orthorhombic In₂AlN₂As (Imm2), neutral N_As defect, 30-atom supercell by DFT (PBEsol) -> near-Fermi-level density of states (DOS, window half-width ≈ 0.4 eV) 0.058 states/eV per atom